Simulation summary

[r2SCAN meta-GGA] W₇Nb (space group P4/mmm), titanium replacing tungsten (site 4 of 4), 1 out of 28: lattice parameter along the a axis = 4.499 Å, c-axis lattice parameter = 6.365 Å, average of the 8 shortest interatomic distances from the doping site = 2.767 Å, ΔV/V (per-atom volumes) = -0.090 %
[r2SCAN meta-GGA] Ni₈Sb (space group I4/mmm): lattice parameter along the a axis = 7.553 Å, c-axis lattice parameter = 3.605 Å
[r2SCAN meta-GGA] AlIn₂Sc₃N₆ (space group Amm2), lead replacing indium (site 2 of 2), with 8.33% lead: lattice parameter along the a axis = 4.516 Å, b = 4.525 Å, c-axis lattice parameter = 13.46 Å, ΔV/V (per-atom volumes) = 0.527 %
[r2SCAN meta-GGA] FeSrO₆I (space group P312), sulfur replacing iodine, 1 out of 6 (remark: not the ground state): lattice parameter along the a axis = 5.141 Å, c-axis lattice parameter = 5.341 Å, average of the 6 shortest interatomic distances from the doping site = 1.673 Å, ΔV/V (per-atom volumes) = -2.510 %
[r2SCAN meta-GGA] CuPt₇ (space group Fm3̄m), scandium replacing copper, 1 out of 4: lattice parameter along the a axis = 7.833 Å, average of the 12 shortest interatomic distances from the doping site = 2.794 Å, ΔV/V (per-atom volumes) = 1.080 %
[r2SCAN meta-GGA] CuScSrTe₃ (space group Cmcm): lattice parameter along the a axis = 4.260 Å, b = 14.38 Å, c-axis lattice parameter = 10.99 Å
[GGA-PBEsol] Pd₅Co (space group R32), ruthenium replacing cobalt, 1 out of 4: lattice parameter along the a axis = 4.696 Å, c-axis lattice parameter = 13.36 Å, average of the 12 shortest interatomic distances from the doping site = 2.727 Å, ΔV/V (per-atom volumes) = 0.676 %
[r2SCAN meta-GGA] CdSnSe₂ (space group P4/mmm), gallium replacing cadmium, 1 out of 8: lattice parameter along the a axis = 4.139 Å, c-axis lattice parameter = 5.841 Å, average of the 6 shortest interatomic distances from the doping site = 3.027 Å, ΔV/V (per-atom volumes) = -0.071 %
[HSE06 hybrid DFT] AgAuS2 (space group P21/c), Se substituting for S (3-fold site), 3.12% Se: lattice parameter along the a axis = 6.297 Å, b = 8.940 Å, c-axis lattice parameter = 6.476 Å, average of the 3 shortest interatomic distances from the doping site = 2.502 Å, ΔV/V (per-atom volumes) = 0.340 %
[r2SCAN meta-GGA] V7Ni (space group Im-3m): lattice parameter along the a axis = 5.891 Å
[r2SCAN meta-GGA] Pb₄S₂SeTe (space group Pmm2), antimony replacing tellurium, 1 out of 4: lattice parameter along the a axis = 4.357 Å, b = 6.125 Å, c-axis lattice parameter = 8.865 Å, average of the 6 shortest interatomic distances from the doping site = 3.131 Å, ΔV/V (per-atom volumes) = -0.510 %
[r2SCAN meta-GGA] Zn₅Be₅S₈Te₂ (space group Cm): lattice parameter along the a axis = 26.75 Å, b = 3.724 Å, c-axis lattice parameter = 7.502 Å
[r2SCAN meta-GGA] Mn₄C (space group Pm3̄m), phosphorus replacing carbon, 1 out of 7: lattice parameter along the a axis = 4.066 Å, average of the 6 shortest interatomic distances from the doping site = 2.257 Å, ΔV/V (per-atom volumes) = 10.22 %
[r2SCAN meta-GGA] RuWNb₂O₈ (space group Cmmm): lattice parameter along the a axis = 6.866 Å, b = 6.906 Å, c-axis lattice parameter = 5.739 Å, D_calc = 7.306 g/cm^3, mean nearest-neighbour distance = 1.965 Å, minimum nearest-neighbour distance = 1.939 Å
[r2SCAN meta-GGA] Ti₄Zr₃N₇ (space group R3̄m), vanadium replacing zirconium (site 2 of 2), with 16.7% vanadium: lattice parameter along the a axis = 3.085 Å, c-axis lattice parameter = 52.70 Å, average of the 6 shortest interatomic distances from the doping site = 2.117 Å, ΔV/V (per-atom volumes) = -2.372 %
[r2SCAN meta-GGA] B2 CuPd (space group Pm3̄m), magnesium replacing copper, 1 out of 16: lattice parameter along the a axis = 2.988 Å, average of the 8 shortest interatomic distances from the doping site = 2.618 Å, ΔV/V (per-atom volumes) = 0.836 %